{"compound": "CuGaSn3O8", "space_group": "Cm", "system": "neutral Sn vacancy (site 1 of 2), 26-atom cell", "method": "r2SCAN", "mean outward shift of the defect site's first shell of neighbours [Å]": 0.162, "largest shift of a host atom [Å]": 0.748}
{"compound": "Ag₂CuSn", "space_group": "P4/mmm, tetragonal", "system": "neutral Cu-on-Sn antisite, 32-atom cell", "method": "r2SCAN", "mean outward shift of the defect site's first shell of neighbours [Å]": -0.101, "largest shift of a host atom [Å]": 0.118}
{"compound": "Hf2NbPd9", "space_group": "P4/mmm", "system": "neutral Nb-on-Pd antisite (site 2 of 4), 24-atom cell", "method": "r2SCAN", "mean outward shift of the defect site's first shell of neighbours [Å]": 0.019, "largest shift of a host atom [Å]": 0.066}
{"compound": "W₃Si₅C₈", "space_group": "Pm, monoclinic", "system": "neutral C vacancy (site 6 of 8), 64-atom cell", "method": "r2SCAN", "mean outward shift of the defect site's first shell of neighbours [Å]": 0.353, "largest shift of a host atom [Å]": 0.868}
{"compound": "MoPd2Ge3", "space_group": "Pmc21", "system": "neutral Pd-on-Ge antisite (next to 2 Ge, 1 Mo and 5 Pd), 24-atom cell", "method": "r2SCAN", "mean outward shift of the defect site's first shell of neighbours [Å]": 0.053, "largest shift of a host atom [Å]": 0.200}
{"compound": "SrRuIrGa₂", "space_group": "I4̄m2, tetragonal", "system": "neutral Ga-on-Ru antisite, 25-atom cell", "method": "r2SCAN", "mean outward shift of the defect site's first shell of neighbours [Å]": 0.107, "largest shift of a host atom [Å]": 0.119}
{"compound": "Sc₃Pd₂", "space_group": "R3̄, rhombohedral", "system": "neutral Sc vacancy (5-fold site), 30-atom cell", "method": "r2SCAN", "mean outward shift of the defect site's first shell of neighbours [Å]": -0.208, "largest shift of a host atom [Å]": 0.483}
{"compound": "YV₂Al₄", "space_group": "I4/mmm, tetragonal", "system": "neutral vanadium vacancy, 28-atom cell", "method": "r2SCAN", "remark": "doubtful", "mean outward shift of the defect site's first shell of neighbours [Å]": 0.005, "largest shift of a host atom [Å]": 0.054}
{"compound": "CaAl₂S₂Se₂", "space_group": "Cccm, orthorhombic", "system": "neutral S vacancy, 56-atom cell", "method": "HSE06", "mean outward shift of the defect site's first shell of neighbours [Å]": -0.176, "largest shift of a host atom [Å]": 0.211}
{"compound": "Sc₂Ta₃C₄", "space_group": "C2/m, monoclinic", "system": "neutral Sc vacancy, 27-atom cell", "method": "r2SCAN", "mean outward shift of the defect site's first shell of neighbours [Å]": 0.061, "largest shift of a host atom [Å]": 0.090}
{"compound": "TiSiNbGe₃", "space_group": "C2, monoclinic", "system": "neutral Ge vacancy (next to 6 Ge, 2 Nb, 3 Si and 3 Ti), 36-atom cell", "method": "r2SCAN", "mean outward shift of the defect site's first shell of neighbours [Å]": -0.060, "largest shift of a host atom [Å]": 0.243}
{"compound": "Mg₂Y₃Ag", "space_group": "P4/mmm, tetragonal", "system": "neutral Mg-on-Y antisite (14-fold site), 24-atom cell", "method": "r2SCAN", "mean outward shift of the defect site's first shell of neighbours [Å]": -0.046, "largest shift of a host atom [Å]": 0.155}
{"compound": "RuNi₂Al₃", "space_group": "P3̄m1, trigonal", "system": "neutral Al vacancy (next to 5 Ni and 3 Ru), 36-atom cell", "method": "r2SCAN", "mean outward shift of the defect site's first shell of neighbours [Å]": -0.034, "largest shift of a host atom [Å]": 0.099}
{"compound": "RuCuAl₄", "space_group": "P4/mmm, tetragonal", "system": "neutral Cu vacancy, 24-atom cell", "method": "r2SCAN", "mean outward shift of the defect site's first shell of neighbours [Å]": 0.033, "largest shift of a host atom [Å]": 0.033}
{"compound": "YCoSb₂", "space_group": "P4/nmm, tetragonal", "system": "neutral Y vacancy, 32-atom cell", "method": "PBEsol", "mean outward shift of the defect site's first shell of neighbours [Å]": -0.028, "largest shift of a host atom [Å]": 0.076}
{"compound": "Zr5S2Se8", "space_group": "C2/m", "system": "neutral Se vacancy (site 4 of 4), 30-atom cell", "method": "r²SCAN+D3(BJ)", "mean outward shift of the defect site's first shell of neighbours [Å]": 0.363, "largest shift of a host atom [Å]": 0.407}